Computed values

With SG4, we obtain for substitutional La on the Y site in Y$_{2}$Rh$_{3}$PdGa$_{4}$ in C222, no. 21 (1-in-6 replacement) an electronic density of states near the Fermi level (within about 0.4 eV) of 0.552 states/eV per atom.
With TASK, we obtain for 6R-TaSe$_{2}$ in R3m, no. 160 an electronic density of states near the Fermi level (within about 0.4 eV) of 0.510 states/eV per atom.
Calculations on substitutional Pb on the Mg site in Mg$_{2}$LaPd in Cmcm, no. 63 (1-in-12 replacement) with r2SCAN+rVV10 yield an electronic density of states near the Fermi level (within about 0.4 eV) of 0.513 states/eV per atom.
Calculations on a neutral vacant Zn site in WPt$_{6}$Zn in P4/mmm, no. 123 (calculated in a cell of 32 atoms) with HSE06 yield an electronic density of states near the Fermi level (within about 0.4 eV) of 0.406 states/eV per atom.
With r²SCAN, we obtain for a neutral In-on-Pu antisite in PuIn3 in Pm-3m (32-atom cell) an electronic density of states near the Fermi level (within about 0.4 eV) of 0.995 states/eV per atom, a spin polarisation of the electronic states near the Fermi level of 16.59 %, a net spin magnetisation per cell of 4.559 μ_B and a largest local spin magnetic moment μ$_{spin}$ of 5.433 μ_B.
Calculations on Y$_{2}$Cu$_{3}$Zn$_{4}$Al in P$\bar{4}$m2, no. 115 with HSEsol yield an electronic density of states near the Fermi level (within about 0.4 eV) of 0.426 states/eV per atom.
Calculations on a neutral Ti interstitial in Ba2TiNbO6 in Fm-3m (40-atom cell) with HSE06 yield an electronic density of states near the Fermi level (within about 0.4 eV) of 0.154 states/eV per atom.
With HSE06, we obtain for Ru$_{2}$IrSi$_{3}$ in P4/mmm, no. 123 an electronic density of states near the Fermi level (within about 0.4 eV) of 0.352 states/eV per atom.
Calculations on a neutral vacant S site (site 1 of 8) in NbW$_{4}$S$_{8}$Se$_{2}$ in Cm, no. 8 (calculated in a cell of 30 atoms) with rVV10 yield an electronic density of states near the Fermi level (within about 0.4 eV) of 0.327 states/eV per atom.
Calculations on substitutional Ge on the Al site (13-fold site) in Rh$_{2}$CuAl$_{8}$ in C2/m, no. 12 (1-in-24 replacement) with optB88-vdW yield an electronic density of states near the Fermi level (within about 0.4 eV) of 0.274 states/eV per atom.
Calculations on neutral antisite Ni on the Zr sublattice in ZrNiInSe$_{3}$ in Cmcm, no. 63 (calculated in a cell of 36 atoms) with r2SCAN+rVV10 yield an electronic density of states near the Fermi level (within about 0.4 eV) of 0.583 states/eV per atom.
With LDA, we obtain for LaFeSi2 in P21/m an electronic density of states near the Fermi level (within about 0.4 eV) of 0.560 states/eV per atom.